First-principles data

MgPb2S2Se [P-3m1], neutral Pb-on-S antisite, 24-atom cell / CAM-B3LYP (remark: doubtful: the moment doesn't fit the electron count, so bands are partly filled on this k-mesh) / net spin moment of the cell 0.986 μB / largest spin moment on one atom 0.225 μB
(11-20)-oriented AlNbC2 surface [R-3m], 9.3 Å film / WC / work function 4.28 eV
L1₂-ordered Pt3Ag, Re incorporated on the Ag sublattice, 1 in 8 / r2SCAN meta-GGA / substitution energy -0.53 eV
Sr4AsP3F4 [Cm] / MS1 (remark: doubtful: it includes the strain energy of another functional's geometry) / energy of mixing from SrAsF and SrPF in the Cmcm structure 1.119 meV/atom
PtAl4Si [R-3m], neutral native Si interstitial, 24-atom cell, from the pure elements / DFT (PBEsol) (remark: doubtful) / formation energy 1.31 eV
TiV2WSi8 [P2], neutral V vacancy (10-fold site), 36-atom cell / DFT (PBEsol) / density of states within about 0.4 eV of the Fermi level 0.394 states/eV per atom
Mg4SiGeO8 [F-43m] / r2SCAN meta-GGA / hole mass (harmonic mean over directions) 2.122 m_e / energy of mixing from Mg2SiO4 and Mg2GeO4 in the Fd-3m structure 4.913 meV/atom
BaCaZn [P21/m] / DFT (PBEsol) / calculated band gap 0.00 eV